Computed values

formula & case & functional & remark & result \\
\hline
Ge segregant at the Ti-terminated Ir(111)/TiN(111) coincidence interface & solute coverage 1 atom per 1.02 nm², 16:13 coincidence cell, 13.9° rotation, TiN strained 0.8% and 0.8% & GGA-PBEsol & not checked against measurements; an idealized interface, with no sites tried inside the TiN & segregation energy from a substitutional site in bulk Ir (negative if bound) (most stable site) -0.24 eV \\
Ge segregated at the Σ5 (310)[001] symmetric tilt grain boundary in fcc Ir & Γ = 1/0.94 atoms/nm² & RPBE & the same calculation in r2SCAN missed its lab check & segregation energy from a substitutional site in bulk Ir (negative if bound) (most stable site) -0.79 eV \\
Ru segregant at the Ta-terminated Ir(111)/WC-type TaN(0001) coincidence interface & most open Ir site, solute density 1/1.02 nm⁻², coincidence cell 16:13, twist 13.9°, ε(TaN) = 2.7%, 2.7% & r²SCAN & not checked against measurements; an idealized interface, with no sites tried inside the TaN & segregation energy from a substitutional site in bulk Ir (negative if bound) 0.28 eV \\
Sn at the Ir(111)/3C-SiC(111) coincidence interface with Si-terminated SiC & most open Ir site, solute density 1/0.77 nm⁻², coincidence cell 4:3, twist 30°, ε(SiC) = 1.9%, 1.9% & r²SCAN & not checked against measurements; an idealized interface, with no sites tried inside the SiC & segregation energy from a substitutional site in bulk Ir (negative if bound) -0.72 eV \\
Cu at the coincidence interface of Ir(111) with Ti(0001) & one solute atom per 1.02 nm², matched at 16:13 surface cells, rotated by 13.9°, Ti strained by 2.7% and 2.7% & RPBE & not checked against measurements; an idealized interface, with no sites tried inside the Ti; the interface's composition is only metastable; a lower structure may exist & segregation energy from a substitutional site in bulk Ir (negative if bound) (most stable site) -0.30 eV \\
phosphorus at the coherent interface between Ir(111) and Ru(0001) & areal solute density 1/0.77 nm⁻², commensurate 1:1 surface cells, θ = 0°, ε(Ru) = 0.5%, 0.5% & GGA-PBEsol & not checked against measurements; an idealized interface, with no sites tried inside the Ru & segregation energy from a substitutional site in bulk Ir (negative if bound) (most stable site) -0.06 eV \\
Sn at the Ir(111)/α-quartz SiO2(0001) coincidence interface with O-terminated SiO2 & solute coverage 1 atom per 0.83 nm², 13:4 coincidence cell, 13.9° rotation, SiO2 strained -0.4% and -0.4% & GGA-PBEsol & not checked against measurements; an idealized interface, with no sites tried inside the SiO2; the partner has distorted & segregation energy from a substitutional site in bulk Ir (negative if bound) (most stable site) -1.99 eV \\
interfacial Ni in the Ir(111)/Si3N4(0001) coincidence interface (beta polymorph of Si3N4) & on the highest-compression Ir site, 1 solute per 1.60 nm², 25:3 surface-cell ratio, 30° in-plane rotation, Si3N4 under 3.2% and 3.2% strain & r²SCAN & not checked against measurements; an idealized interface, with no sites tried inside the Si3N4 & segregation energy from a substitutional site in bulk Ir (negative if bound) -0.52 eV \\